formula  space group  case  method  remark  result  expt.
Ti-Fe-Al compound Ti₂Fe₃Al  No. 123  -  rMS-RPBEl  -  volume 12.4 Å³ per atom  -
cesium gadolinium sulfide (CsGdS₂)  No. 166  -  HSE06  -  largest spin moment on one atom 6.992 μB  -
SrMnF6  P312  on the lattice of CaMnF6  HSE06  -  largest spin moment on one atom 2.861 μB  -
AgGe₂Te₃  No. 15  -  r2SCAN  -  density of states within about 0.4 eV of the Fermi level 0.427 states/eV per atom  -
potassium zirconium tantalum sulfide (K₂ZrTaS₆)  No. 225  -  HSE06  -  volume 23.9 Å³ per atom  -
V3C  Cmcm  -  optB88-vdW  doubtful: it includes the strain energy of another functional's geometry  formation energy -0.37 eV per atom  -
scandium cobalt boride (ScCo₃B₂)  No. 191  -  PBEsol  -  lattice constant a 4.825 Å; lattice constant c 2.953 Å; density 6.789 g/cm³; mean distance to the nearest neighbour 2.156 Å  a = 4.889 Å (298 K)
yttrium gold antimonide (Y₄Au₃Sb)  No. 139  in the Ca₄Au₃Sb lattice  PET-MAD-S 1.6 (machine-learned potential)  -  elastic constant C44 12.98 GPa; Poisson's ratio (Hill average) 0.377; longitudinal speed of sound in a polycrystal 3.301 km/s; transverse speed of sound in a polycrystal 1.466 km/s; elastic Debye temperature 168.7 K  -
stannite InMn₂CuSe₄  -  -  HSE06  -  volume 25.3 Å³ per atom  -
titanium hafnium nitride (TiHfN₂)  No. 166  -  r2SCAN  -  volume 10.6 Å³ per atom  -
Mg₅SSeTe₃  No. 160  -  PBEsol  -  electron effective mass 0.21 electron masses  -
lithium ytterbium silver phosphide (LiYbAg₂P₂)  No. 164  -  PET-OMat-S (machine-learned potential)  -  elastic constant C44 28.65 GPa; Poisson's ratio (Hill average) 0.327; longitudinal speed of sound in a polycrystal 4.058 km/s; transverse speed of sound in a polycrystal 2.057 km/s; elastic Debye temperature 265.2 K  -